Simulation summary

1. model Mo native-oxide surface (amorphous MoO₃, 4.1 OH sites/nm²) with respect to amorphous HfO₂ (6.7 OH sites/nm²), initial uptake of tetrakis(tert-butoxo)hafnium with no inhibitor, 10 Pa precursor partial pressure: transition-state theory on optB88-vdW//r2SCAN+rVV10 (no better than guessing on published processes) (remark: r2SCAN+rVV10 missed its lab check on sticking probabilities; first steps on ideal surfaces, not a film's selectivity; one patch of a glass that a learned potential made; this approach missed its lab check on selectivity; uptake on oxidised Mo may be too high) base-10 logarithm of the oxidized-Mo-to-HfO₂ uptake rate ratio at 150 °C 0.0, base-10 logarithm of the oxidized-Mo-to-HfO₂ uptake rate ratio at 250 °C 0.0, base-10 logarithm of the oxidized-Mo-to-HfO₂ uptake rate ratio at 350 °C 0.0